Calculated properties

r2SCAN meta-GGA predicts that Zn<sub>9</sub>Pd<sub>2</sub>Sc<sub>3</sub> [Immm] has an interband contribution to ε<sub>2</sub> at 3 eV of 7.8 and an interband contribution to ε<sub>2</sub> at 5 eV of 8.3. r2SCAN meta-GGA gives PaRhKS<sub>3</sub> [Cmcm] an E<sub>form</sub> of -1.52 eV/atom. r2SCAN shifted to the HSE06 gap gives PdBiAgS<sub>3</sub> [P2<sub>1</sub>2<sub>1</sub>2<sub>1</sub>] a computed optical absorption onset relative to E<sub>g</sub> of 0.07 eV, a direct absorption onset at α = 10 μm⁻¹ of 1.87 eV, a direct absorption coefficient at 589 nm of 28 per μm and an ideal solar cell efficiency η (thickness L = 0.5 μm, direct absorption) of 29.1 %. r2SCAN+rVV10 predicts that UCa<sub>2</sub>Rb<sub>3</sub>S<sub>6</sub> [C2/m] has a uranium site moment of 1.21 μ_B.